Computed values

non-crystalline Ga-Zn oxide of metal composition Ga:Zn = 5:1, Ga atom (neighbours O at 1.80, 1.83, 1.85 and 1.86 Å; nearest metal Ga at 3.12 Å; 4.22 Å from the defect) at an O vacancy holding one H (charge 0; as H on metal; the missing O was bonded to 3 Ga and 1 Zn; nearest metals Ga at 1.6 Å, Ga at 1.9 Å, Ga at 2.0 Å, Zn at 2.6 Å and Ga at 3.5 Å); LAK on r2SCAN geometries (remark: not checked against measurements; a learned potential made the glass; the isotropic part lacks core polarization; this form is never the stable one in HSE06); Fermi contact term of the ⁶⁹Ga nucleus: 99.0 MHz; smallest-magnitude principal component of the ⁶⁹Ga HFC tensor: 96.0 MHz; ⁶⁹Ga hyperfine coupling A_yy (intermediate-magnitude principal value): 96.0 MHz; largest-magnitude principal component of the gallium-69 hyperfine interaction: 105 MHz
non-crystalline In-Ga oxide of metal composition In:Ga = 1:5, Ga atom (neighbours O at 1.84, 1.87, 1.87, 1.87 and 2.25 Å; nearest metal Ga at 2.90 Å; 5.66 Å from the defect) at an O vacancy holding one H (charge 0; as H on metal; the missing O was bonded to 4 Ga; nearest metals Ga at 1.9 Å, Ga at 2.1 Å, Ga at 2.5 Å, Ga at 2.5 Å and Ga at 2.6 Å); LAK on r2SCAN geometries (remark: not checked against measurements; a learned potential made the glass; it may ionize in a larger cell; the isotropic part lacks core polarization; this form is never the stable one in HSE06); Fermi contact term of the ⁶⁹Ga nucleus: 118 MHz; smallest-magnitude principal component of the ⁶⁹Ga HFC tensor: 114 MHz; ⁶⁹Ga hyperfine coupling A_yy (intermediate-magnitude principal value): 114 MHz; largest-magnitude principal component of the gallium-69 hyperfine interaction: 125 MHz
Ga₂O₃ with an amorphous structure, metal with the most spin at an O vacancy (charge +1); LAK on r2SCAN geometries (remark: not checked against measurements; a learned potential made the glass; the isotropic part lacks core polarization; such forms are almost never the stable ones; some sites may ionize in a larger cell; some sites aren't minima in HSE06); ⟨A_iso(⁶⁹Ga)⟩ over 36 sites where that is Ga: 2725 MHz; lowest isotropic ⁶⁹Ga hyperfine coupling constant among 36 sites where that is Ga: 949 MHz; isotropic ⁶⁹Ga hyperfine coupling, highest of 36 sites where that is Ga: 5475 MHz; ⁶⁹Ga isotropic hyperfine constant a_iso, 1σ over 36 sites where that metal is Ga: 1101 MHz; isotropic ⁶⁹Ga hyperfine coupling (mean over the 9 sites where it's bonded to 4 O): 1898 MHz
non-crystalline Ga-Zn oxide of metal composition Ga:Zn = 2:1, Ga atom (neighbours O at 1.89, 1.89, 1.99, 2.04 and 2.06 Å; nearest metal Ga at 2.82 Å; 2.1 Å from the defect) at an O vacancy with one H 3.0 Å away (charge 0; as H on metal; the missing O was bonded to 2 Ga and 2 Zn; the metals nearest to the vacant site are Ga at 1.9 Å, Zn at 2.1 Å, Ga at 2.1 Å, Zn at 3.2 Å and Ga at 3.2 Å); DFT-r2SCAN (remark: not checked against measurements; a learned potential made the glass; this method's Ga and In couplings were 30 to 70% too small in two measured radicals; the isotropic part lacks core polarization; this form is never the stable one in HSE06); Fermi contact term of the ⁶⁹Ga nucleus: 72.3 MHz; smallest-magnitude principal component of the ⁶⁹Ga HFC tensor: 67.6 MHz; ⁶⁹Ga hyperfine coupling A_yy (intermediate-magnitude principal value): 68.3 MHz; largest-magnitude principal component of the gallium-69 hyperfine interaction: 80.9 MHz
non-crystalline In-Ga oxide of metal composition In:Ga = 1:2, Ga atom (neighbours O at 1.80, 1.93 and 1.97 Å; nearest metal Ga at 2.90 Å; 1.71 Å from the defect) with the most spin in its sphere at an O vacancy with one H 2.4 Å away (charge 0; as H on metal; the missing O was bonded to 2 In and 1 Ga; the metals nearest to the vacant site are Ga at 1.7 Å, In at 2.0 Å, In at 2.6 Å, In at 3.1 Å and Ga at 3.5 Å); HSE06 on r2SCAN geometries (remark: not checked against measurements; a learned potential made the glass; this method's Ga and In couplings were 30 to 70% too small in two measured radicals; the isotropic part lacks core polarization; this form is never the stable one in HSE06); Fermi contact term of the ⁶⁹Ga nucleus: 3329 MHz; smallest-magnitude principal component of the ⁶⁹Ga HFC tensor: 3251 MHz; ⁶⁹Ga hyperfine coupling A_yy (intermediate-magnitude principal value): 3253 MHz; largest-magnitude principal component of the gallium-69 hyperfine interaction: 3484 MHz
InGaZnO₄ with an amorphous structure, metal with the most spin at an O vacancy holding one H (charge 0; with one electron trapped on metals); LAK on r2SCAN geometries (remark: not checked against measurements; a learned potential made the glass; the isotropic part lacks core polarization; such forms are almost never the stable ones; most sites may ionize in a larger cell; some sites aren't minima in HSE06; some sites have a separate and much higher structure than the next lower charge's); ⟨A_iso(⁶⁹Ga)⟩ over 9 sites where that is Ga: 2609 MHz; lowest isotropic ⁶⁹Ga hyperfine coupling constant among 9 sites where that is Ga: 895 MHz; isotropic ⁶⁹Ga hyperfine coupling, highest of 9 sites where that is Ga: 3748 MHz; ⁶⁹Ga isotropic hyperfine constant a_iso, 1σ over 9 sites where that metal is Ga: 882 MHz